Calculated properties

- O vacancy with added 2 H near the interface of SiO2 on the polar faces of 4H-SiC, a-SiO2, 2.6 Å from interface 1 with the Si-terminated (0001) face of 4H-SiC: HSE06 hybrid DFT (remark: one site in one model; includes a wider rearrangement of the stack; its rebonding leaves an atom further out short of a bond; not checked against measurements) binding energy (positive if bound) relative to 2 separate atoms of interstitial H 4.1 Å into the amorphous SiO2 (Fermi level at the VBM of 4H-SiC) 0.12 eV
- amorphous Ga-Zn oxide (Ga:Zn = 1:2), O atom (bonded to 1 Ga and 3 Zn; 2.89 Å from the defect) at interstitial H (charge -1; as H on metal; nearest metals Ga at 1.5 Å, Ga at 2.6 Å, Zn at 2.9 Å, Zn at 3.0 Å and Ga at 3.1 Å): r2SCAN meta-GGA (remark: such values missed their lab check; a learned potential made the glass; usually not the lowest form at this charge; includes a lasting rearrangement of the glass) C_Q (e²qQ/h) of ¹⁷O 4.85 MHz, η (EFG) 0.38
- pristine bixbyite-type Y2O3(111), surface Y atom (bonded to 5 O, and to C of the adsorbate; 0.9 Å below the adsorbate-free surface's top heavy atom) beside reacted SiMe3Cl (split into C3H9Si (on O and Y) and Cl (on Y)), surface concentration Γ = 0.52 nm⁻²: r²SCAN ΔSCF on r²SCAN+rVV10 geometries (remark: its lab check passed, but had no case like this; other products may be lower; less sure for a transition metal in a compound) Y 3d5/2 BE shift from the substrate signal 0.40 eV, Y 3d5/2 CLS in the initial-state approximation, relative to the substrate peak 0.33 eV, final-state contribution to the Y 3d5/2 core-level shift relative to the substrate peak 0.07 eV
- tungsten interstitial in hydrogenated SiCN glass, 39 at.% hydrogen, charge q = +3, E_F − E_VBM = E_g/2, mean of the per-cell minimum-energy sites: HSE06 on r²SCAN geometries (remark: not checked against measurements; the glass is a bond-switching model; the glass settled further in some cells) E_sol vs. isolated W atom 0.55 eV
- adsorbed NH3 on Ru(10-15) (cyclopentadienyl precoverage 1.8 nm⁻²), periodic surface cell of 1.69 square nanometres: rev-vdW-DF2 (remark: this method missed its lab check on clean surfaces) binding energy to the surface (negative if bound) -1.05 eV
- (010) face of orthorhombic NiSi (Pnma, b shortest), initially bare, with nitrogen adsorbed at an areal density of 0.9 atoms nm⁻², in-plane supercell area: 1.13 nm2: r²SCAN+rVV10 (remark: a rebuilt layer, which a real surface needn't reach; the starting surface has a lower form) electron work function 4.91 eV, ΔΦ relative to the unmodified surface 0.13 eV
- GaAs, Cu–Li defect pair (Cu_Ga–Li_i), most stable configuration of each charge state: DD-r²SCAN P_min (q = 0), lowest principal value of the elastic dipole tensor P_ij (P > 0 for expansion) -3.6 eV, middle principal value of the elastic dipole tensor P_ij at q = 0 (positive = expands the crystal) 2.7 eV, P_1 in the 0 charge state (elastic dipole principal values ordered P_1 ≥ P_2 ≥ P_3, positive for dilatation of the crystal) 2.8 eV
- Al(111) (clean surface), surface Al atom (bonded to 6 Al, and to Cl of the adsorbate; 0.3 Å above the adsorbate-free surface's top heavy atom) beside the adsorbed product of the step BCl3 → BCl2* + Cl*, surface concentration Γ = 0.91 nm⁻²: PBEsol ΔSCF on r²SCAN+rVV10 geometries (remark: its lab check passed, but had no case like this; the product may have lower forms) Al 2p3/2 binding energy (referenced to the Fermi level, calibrated to one measured line) 73.04 eV, Al 2p3/2 BE shift from the substrate signal 0.40 eV
- Si28B6P4O75 glass (a borophosphosilicate with Si, B and P in the atomic proportions 14:3:2), reaction Si-O + CH3OH → Si-OCH3 + H-O of one molecule with one Si-O bond, product of attack on a representative 1.6 Å Si–O bond, attacked Si initially coordinated by 4 O, leaving O by 2 Si at 138° to that bond: r²SCAN+rVV10 (remark: the glass is a bond-switching model) leaving-group distance d(Si–O_lg) at the attacked Si 3.41 Å, distance between the attacked Si and the O of the molecule 1.62 Å, O(molecule)–H(transferred) distance 2.94 Å, separation between the departing oxygen and the hydrogen being transferred 0.98 Å
- anatase TiO2 with 1 Zn for Ti and 2 Sb for Ti in 16 formula units, lowest arrangement found, stress-free, space group C2, the ideal anatase cell's axes a ≤ b: PBEsol on r²SCAN+rVV10 geometries (remark: this method missed its lab check) electronic dielectric constant along a 6.16, clamped-ion permittivity along the b axis 6.16, high-frequency dielectric constant along c 5.79
- TiN(111), with a full layer of NH in the places of the next N, Cl atom (in Cl2Ti; bonded to Ti; accepting an H bond from N; one of 2 alike) of the adsorbed product of the step N-TiCl3* + H → N-TiCl2* + HCl (earlier: TiCl4 binds at N-H and loses Cl as HCl), coverage 1.08 per nm²: r²SCAN on r²SCAN+rVV10 geometries (remark: an idealized termination; the product may have lower forms) ground-state partial charge on Cl from Bader analysis -0.67 e, Bader charge on Cl in the core-hole state, including the charge of the hole 0.01 e, increase in the adsorbate's Bader electron population with the core hole (an overestimate of the charge transfer) 0.52
- MoSi2 (space group I4/mmm), In diffusing interstitially: PBEsol on r²SCAN geometries (remark: not checked against measurements; a lower, disordered structure isn't counted) in-plane migration barrier, (001) plane 1.94 eV, upper bound on the migration barrier for three-dimensional diffusion 3.68 eV
- the reaction Ta(CH3)3(NH)Cl2* → Ta(CH3)2(NH)Cl2* + CH3* on N-terminated ε-TaN(10-11): r²SCAN+rVV10//rev-vdW-DF2 (remark: this method puts whole depositions too far uphill) reaction energy for separately adsorbed reactants and products -1.83 eV
- a-In–Ga–Zn–O with cation ratio In:Ga:Zn = 1:3:2, In atom (bonded to 4 O and 1 H; to 5 O without the defect; 1.96 Å from the defect) at interstitial H (charge -1; as H on metal; nearest metals Zn at 1.8 Å, In at 2.0 Å, Zn at 2.0 Å, Ga at 3.1 Å and Zn at 3.6 Å): r2SCAN meta-GGA (remark: such values missed their lab check, which had only other elements; a learned potential made the glass; usually not the lowest form at this charge; includes a lasting rearrangement of the glass) ¹¹⁵In NMR quadrupolar coupling parameter C_Q 286 MHz, η (EFG) 0.88
- ordered Hf0.5Zr0.5O2 (space group Pc), La–Mg defect pair (La_Hf–Mg_Hf), polar orthorhombic phase, Hf and Zr in alternate (001) planes, charge 0, spin 1/2, about C1 symmetry, nucleus: Hf with 8 O at 2.04 to 2.58 Å, 2.58 Å from the atom with the most spin: PBEsol on HSE06 geometries (remark: a lower, rearranged state exists) integrated spin magnetization in the atom's Voronoi volume -0.007 electrons
- amorphous In-Ga-Zn oxide (In:Ga:Zn = 10:1:1), O atom (of a hydroxyl; neighbours In at 2.16 Å (which has 6 O), In at 2.22 Å (5 O), In at 2.46 Å (6 O); H at 0.970 Å; 0.97 Å from the defect) at interstitial H (charge +1; as a hydroxyl; nearest metals In at 2.5 Å, In at 2.6 Å, In at 2.6 Å, In at 2.8 Å and In at 3.1 Å): LAK ΔSCF on r²SCAN geometries (remark: a learned potential made the glass; includes a lasting rearrangement of the glass; without the cell's charged background, about 0.2 eV higher per unit of positive charge) O 1s binding energy relative to the average for oxygen in the defect-free film 1.74 eV
- B on a Si site at the Si-terminated CoSi2(111)/N-terminated wurtzite AlN(000-1) coincidence interface, 1 solute per 1.10 nm², 9:13 surface unit cell match, twist angle 13.9°, AlN strain 0.7% and 0.7%: RPBE (remark: not checked against measurements; an idealized interface, with no sites tried inside the AlN; the solute relaxes over 1 Å off that site) impurity segregation energy at the most favourable site with respect to a substitutional lattice site in bulk CoSi2 (negative = exothermic) -1.52 eV
- PH3 adsorbed on hydroxylated α-Al2O3(1-102), with 4.1 terminal OH and 4.1 bridging OH per nm², intact molecule, surface coverage 0.82 nm^-2: r²SCAN+rVV10 minimum P-Al distance between adsorbate P and surface Al 2.52 Å, maximum change in P–H bond length upon adsorption -0.018 Å
- an O vacancy with added S near the interface of amorphous Al2O3 on amorphous InGaZnO4, 2.4 Å into the amorphous InGaZnO4 from interface 1: HSE06 hybrid DFT (remark: one site in one model; a nearby site is lower; a lower state of another sort isn't counted; a lower structure may be missing; the passivant doesn't stay bonded at the defect; includes a wider rearrangement of the stack; an unsure charge correction; not checked against measurements) defect passivation reaction energy, orthorhombic S8 chemical-potential reference, exothermic negative, E_F at midgap of amorphous InGaZnO4 -2.97 eV, passivation reaction energy (negative if exothermic) from H2S, releasing H2, Fermi level at mid-gap of amorphous InGaZnO4 -2.55 eV
- a-In-Ga-O (In:Ga = 1:1) containing an H_i defect, independent structural model 7 with 180 atoms: HSE06 + transition-state theory with r²SCAN prefactors (remark: a learned potential made the glass; the activation energy is too high, to judge by measurements) base-10 logarithm of the defect diffusivity in cm²/s at 100 °C in the +1 charge state -22.7
- SiHCl3* dissociating into SiCl3* and H* on Ru/Si-terminated RuSi (CsCl type) (110) precovered with 16.5 Ru per square nanometre, periodic surface cell of 0.97 square nanometres: rev-vdW-DF2 (remark: the program warned about an electronic state; the saddle is mainly another motion than the bond's breaking) d_TS(Si-H), breaking bond 1.48 Å, ν_imag of the transition state (magnitude, slab frozen) 28 1/cm, Bader charge on the adsorbate in the transition state (net) -0.01 e, change in forward activation energy on including zero-point energy -0.01 eV
- α-cristobalite SiO2(101) with 4.9 single Si-OH groups per nm², reaction O-Cr(acac)2* + H2O → O-Cr(OH)(acac)* + Hacac (co-reactant's ligand exchange; following O-H* + Cr(acac)3 → O-Cr(acac)2* + Hacac; the grafted Cr is bonded to one O and one OH of the surface), 1.63 nm² simulation cell: r²SCAN+rVV10 (remark: the saddle may be that of another motion) Bader charge of the reacting Cr atom at the transition state 1.93 e
- clean monoclinic HfO2(-111) slab, F atom (bonded to Hf of the surface) of reacted SF4 (split into F3S (on Hf and O) and F (on Hf)), surface concentration Γ = 0.76 nm⁻²: r²SCAN ΔSCF on r²SCAN+rVV10 geometries (remark: its lab check passed, but had no case like this; other products may be lower) binding energy E_b of the fluorine 1s level with respect to the vacuum level of the surface without adsorbates (calibrated to one measured line) 689.34 eV
- amorphous Ga-Zn-O with Ga:Zn = 5:1, O atom (bonded to 2 Ga and 2 Zn; 3.74 Å from the defect) at interstitial H (charge -1; as H on metal; nearest metals Zn at 1.7 Å, Ga at 1.7 Å, Zn at 2.8 Å, Ga at 3.1 Å and Ga at 3.1 Å): LAK on r²SCAN geometries (remark: such values missed their lab check; a learned potential made the glass; usually not the lowest form at this charge) C_Q (e²qQ/h) of ¹⁷O -2.92 MHz
- amorphous HfAl2O5, reaction Hf-O + H2 → Hf-H + H-O of one molecule with one Hf-O bond, at one 2.11 Å bond picked as typical, with the attacked Hf bonded to 8 O, and the leaving O to 2 Al and 1 Hf at angles of 106° and 113° to the bond: r²SCAN+rVV10 (remark: this method missed its lab check on reaction energies; a learned potential made the glass; other bonds change too; the search is unsure in glasses with a metal; the attacked bond doesn't fully break) product-state energy with the free molecule plus empty glass as the zero of energy (negative = more stable) 1.94 eV
- gaseous Zr(O)H2, name: dihydridooxozirconium: ωB97M-V//ωB97X-D3(BJ) electron affinity E(optimized neutral) − E(optimized anion) 1.31 eV
- Hf at the Mo(110)/Ru(0001) coincidence interface, area per solute 1.05 nm², surface cell ratio 15:16, relative rotation 24.7°, residual Ru strain 3% / 0.9%: RPBE (remark: the same calculation in r2SCAN missed its lab check; an idealized interface, with no sites tried inside the Ru) solute-induced change in the work of separation per solute atom in the Rice-Wang model, solute on the Mo side after fracture (negative = embrittling) -0.33 eV
- amorphous In2O3 (a-In2O3), In atom (bonded to 5 O and 1 H; to 6 O without the defect; 2.08 Å from the defect) at an O vacancy holding one H (charge +1; as H on metal; the missing O was bonded to 4 In; nearest metals In at 2.1 Å, In at 2.1 Å, In at 2.4 Å, In at 2.5 Å and In at 3.5 Å): r2SCAN meta-GGA (remark: such values missed their lab check, which had only other elements; a learned potential made the glass; the sign means little, as η is near 1) ¹¹⁵In NMR quadrupolar coupling parameter C_Q 157 MHz, η (EFG) 0.97
- W(110)/wz-Zn0.67Mg0.33O(0001)/W(110) heterostructure under short-circuit conditions, 8 cation planes thick, ordered alloy with zigzag chains of the rarer cation, bcc W strained to fit the film, single domain, planes counted from the interface that the polarization points away from: r²SCAN+rVV10 (remark: not checked against measurements; the electrode is strained by up to 5.7%; an interface reacted) cation–anion polar displacement along the film normal in cation plane 1 0.85 Å, cation–anion polar displacement along the film normal in cation plane 2 0.65 Å, cation–anion polar displacement along the film normal in cation plane 3 0.63 Å, cation–anion polar displacement along the film normal in cation plane 4 0.62 Å, cation–anion polar displacement along the film normal in cation plane 5 0.62 Å, cation–anion polar displacement along the film normal in cation plane 6 0.61 Å
- HfSi(210) surface reaction SiCl2CH3* → SiClCH3* + Cl* (Si-terminated slab, cell edges b < c < a): harmonic transition-state theory on rev-vdW-DF2 (remark: this method missed its lab check on barriers) log₁₀ of the forward rate constant k_f (s⁻¹) at 200 °C 12.1, log₁₀ of the forward rate constant k_f (s⁻¹) at 300 °C 12.3, log₁₀ of the forward rate constant k_f (s⁻¹) at 400 °C 12.4, common logarithm of the rate constant of the back reaction in s⁻¹ per site, at 300 °C and unit coverages 9.9
- monoclinic ZrO2 (space group P21/c), Al–H defect pair (Al_Zr–H_i), charge -1, spin 1/2, about C1 symmetry, nucleus: Zr with 7 O at 2.08 to 2.41 Å, with the most spin: HSE06 hybrid DFT (remark: hardly checked against measurements for such a metal; this charge is never the stable one; much of the isotropic part may be the PAW potential's error; the isotropic part is numerically unsure by about 3 MHz; the orbital term is left out, and may be large; the isotropic part lacks core polarization) isotropic hyperfine parameter a for zirconium-91 65.2 MHz
- ZrC (space group Fm-3m), dissolved Li, rich limits set by the pure elements or spontaneous vacancies, ignoring other compounds: optB86b-vdW on r²SCAN geometries (remark: not checked against measurements) equilibrium activation energy for diffusion by the interstitial mechanism, relative to its most stable site (Zr-rich limit) 1.45 eV, equilibrium activation energy for diffusion by the interstitial mechanism, relative to its most stable site (C-rich limit) 1.45 eV